## 4H-SiC in P63mc, Sc on Si's site, 4H polytype, charge 0, spin 1/2, on the quasi-cubic site of Si, about Cs symmetry, nucleus: C with 4 Si at 1.87 to 1.89 Å, 2.95 Å from the atom with the most spin, mean of 2 alike
DD-PBE0 on HSE06 geometries results
isotropic ¹³C hyperfine coupling a: 2.65 MHz
axial ¹³C hyperfine coupling b (A∥ = a + 2b): 2.17 MHz
net spin on the atom (in its Voronoi cell): 0.017 electrons

## Ga monomer on monolayer MoTe$_{2}$
HSE06+D3(BJ)//r2SCAN+rVV10 results
remark: the same calculation in r2SCAN+rVV10 missed its lab check on metal adatoms; D3's coefficients switch near this geometry
adsorption energy from the free atom (negative if bound): -1.742 eV

## the reaction H2* → 2 H* on Rh(111) precovered with 4.0 CHC per nm², 1.01 nm² cell
harmonic transition-state theory on rev-vdW-DF2 results
remark: this method missed its lab check on clean surfaces' barriers; the surface itself rearranges; an adsorbed state may be short-lived
log10 of the forward rate constant in s⁻¹ (200 °C): 13.0
log10 of the forward rate constant in s⁻¹ (300 °C): 13.1
log10 of the forward rate constant in s⁻¹ (400 °C): 13.1

## aqueous silicon–hydrogen bond oxidation in the Si(SiH$_{3}$)$_{3}$–H cluster model of Si with H$_{2}$O$_{2}$ as the oxidizer, without additional explicit water molecules, one-step (concerted) oxidation, etchant at 1 M
r2SCAN-D4/SMD//B3LYP-D4 results
remark: this method missed its lab check
Gibbs energy of the reactant complex relative to the separated reactants (25 °C): 25.4 kJ/mol
Gibbs energy of the product complex relative to the separated reactants (25 °C): -385.5 kJ/mol

## InGaZnO$_{4}$, PKA on the O sublattice, layered, ordered Ga/Zn sites, lattice constants b < a < c, 3 In + 1 Zn neighbours, 182 atoms, T = 0 K, PKA direction ≈3° from [$\bar{1}$00], 30° from the nearest bond direction, impact parameter 1.1 Å on the In atom 1.9 Å along the path, single run with E$_{PKA}$ = 17.2 eV
RPBE on r2SCAN geometries results
remark: not checked against measurements; may be off, as a trajectory didn't conserve energy well; may depend on the k-points and the cell's size
potential energy over the perfect crystal's (at the trajectory's highest frame): 12.76 eV

## amorphous Si$_{3}$N$_{4}$ surface carrying 4.3 × 10¹⁴ NH$_{2}$/cm² and 4.3 × 10¹⁴ NH/cm², band of the scissor of NH2 bonded to Si (4 modes per cell) at the reacting site after the step N-H* + SiMe3(NMe2) → N-SiMe3* + HNMe2, cell area 1.2 nm²
rev-vdW-DF2 results
remark: such values missed their lab check in r2SCAN+rVV10; one small patch, and a learned potential made the glass; the product may have lower forms
harmonic wavenumber (intensity-weighted mean): 1509 cm-1

## monoclinic HfO$_{2}$ ($\bar{1}$11) surface after fluorination (18.3 × 10¹⁴ F atoms/cm²), surface Hf atom (bonded to 3 O and 4 F, and to Cl of the adsorbate; 2.1 Å below the adsorbate-free surface's top heavy atom) beside intact adsorbed AlMe2Cl, surface coverage 0.76 nm⁻²
r2SCAN+rVV10 results
remark: the surface is metastable, as it has a lower form; a bond of the surface opens
shortest bond length Hf-O: 1.96 Å
longest bond length Hf-O: 2.33 Å
shortest bond length Hf-F: 2.05 Å
longest bond length Hf-F: 2.41 Å
bond length Hf-Cl (to the adsorbate): 2.66 Å

## one H2S molecule on free-standing monolayer h-BN with a triangular 16-atom hole (ten B and six N) whose 12 rim atoms are replaced by O, relaxed defect not equivalent on both faces, the upper face chosen by convention
rev-vdW-DF2 on r2SCAN+rVV10 geometries results
remark: r2SCAN+rVV10 missed its lab check on the few such cases measured
adsorption energy (in its physisorption well on the upper side, negative if bound): -0.245 eV

## the aqueous cleavage of the In-O bond of In(OH)2(H2O)-OSn(OH)3 (a cluster model of an oxide of In, Ga, Zn or Sn, such as IGZO or ITO) by HCl, 3 further explicit waters, etchant at 1 mol/L, its parts already together, a path on which the metal first binds the new group
ωB97M-V/SMD//B3LYP-D4 results
remark: this method missed its lab check; the metal has fewer neighbors than in many solids, so may react far more easily than its film; the metal may hold too few waters; ωB97M-V's barriers on metals are below measured ones; forms with a further bridge, which can be much lower, were left out
gas-phase electronic part of the Gibbs energy barrier at 25 °C: -16.1 kJ/mol
continuum solvation part of the Gibbs energy barrier at 25 °C: 55.8 kJ/mol
zero-point part of the Gibbs energy barrier at 25 °C: 3.5 kJ/mol
thermal enthalpy part of the Gibbs energy barrier at 25 °C: -5.1 kJ/mol
entropic (-TΔS) part of the Gibbs energy barrier at 25 °C: 10.4 kJ/mol

## heavily doped CdTe (F-43m) with 3.12% substitution of Te by Cl ([Cl] = 4.5×10²⁰ cm⁻³), periodic doping, neutral charge state, lattice vectors held at pristine r2SCAN+rVV10 values, SOC off
TASK on r2SCAN geometries results
remark: not checked against measurements
dopant scattering potential for electrons (rms matrix element times cell volume, between states 0.48 Å⁻¹ apart and 1.21 eV from the band edge): 56 eV Å³

## α-Al$_{2}$O$_{3}$ in R$\bar{3}$c, gallium-magnesium pair (Ga$_\text{Al}$–Mg$_\text{Al}$), charge +1, spin 1, about C1 symmetry, nucleus: Mg with 6 O at 1.94 to 2.34 Å, part of the defect, 2.34 Å from the atom with the most spin
PBEsol on HSE06 geometries results
quadrupole coupling eQVzz/h of ²⁵Mg: 9.46 MHz
net spin on the atom (in its Voronoi cell): 0.005 electrons

## SiH3Cl adsorbed on Ni/Si-terminated NiSi(111) precovered with 0.6 iPr-dad per nm², 1.54 nm² cell, iPr-dad: 1,4-diisopropyl-1,4-diazabutadiene
RPBE//rev-vdW-DF2 results
remark: the same calculation in rev-vdW-DF2 missed its lab check on clean surfaces; an adsorbed state may be short-lived; the clean surface's cell may differ in width
change in adsorption energy from the clean surface (positive if weaker): -0.08 eV